LDA run on Rb4MnBr6 (R-3c), neutral O interstitial, 44-atom cell, from the pure elements (remark: doubtful: it includes the strain energy of another functional's geometry) finished: ΔEf = 0.2 eV
rev-vdW-DF2 run on CrSb3S8 (R-3m) finished: density of states within about 0.4 eV of the Fermi energy = 0.298 states/eV per atom, spin polarisation of the electronic states near the Fermi level = -10.37 %, maximum spin magnetic moment on a single atom = 2.053 μ_B
r2SCAN+D3(BJ)-ATM run on Zr₃TaS₈ (R3̄m), two-dimensional structure, 2-layer finished: cleavage energy Ecl = 0.3 J m-2
MS0 run on NaAcFeH₆ (P3m1), neutral actinium-site vacancy, supercell of 54 atoms finished: net spin magnetization integrated over the cell = 3 μ_B, maximum spin magnetic moment on a single atom = 1.022 μ_B
vdW-DF-cx run on Ru₂Rh₃Pt₂ (C2/m) finished: E_f = 0.0 eV per atom
HSE06 run on TaW₅Mo₃ (P1̄), neutral tungsten antisite on the molybdenum site (site 4 of 4), pure-element reservoirs, 36-atom supercell (remark: doubtful: it includes the strain energy of another functional's geometry) finished: ΔEf = 0.0 eV
r²SCAN run on Ti4GeN2 (Cmcm), Zr substituting for Ti (14-fold site), 1 in 24 finished: density of states within about 0.4 eV of the Fermi energy = 0.473 states/eV per atom
r²SCAN run on (112̄0)-oriented La₂PTe surface (R3m), 8.5 Å thick finished: density of states within about 0.2 eV of the Fermi energy = 0.534 states/eV per atom
r²SCAN run on (112̄0)-oriented SrYZn₂Ga₂ surface (P3̄m1), 8.9 Å thick finished: density of states within about 0.2 eV of the Fermi energy = 0.571 states/eV per atom
PBEsol+DMFT run on SrNiSi₂ (R3m), neutral silicon interstitial, supercell of 32 atoms finished: maximum dynamically screened moment of a d shell in the paramagnetic state = 0.028 μ_B, largest instantaneous d-shell magnetic moment = 0.949 μ_B
vdW-DF2 run on ordered ZnS₀.₅Se₀.₅ (Pmc2₁), copper atom occupying a zinc lattice site (site 3 of 4), 1-in-16 replacement (remark: doubtful: it includes the strain energy of another functional's geometry) finished: substitutional energy = 1.5 eV
PBEsol run on InBi (P4/nmm), hafnium atom occupying an indium lattice site, 1-in-16 replacement (remark: doubtful: it relaxed to a cell whose proportions differ from the given one's by over 8%) finished: density of states within about 0.4 eV of the Fermi energy = 0.396 states/eV per atom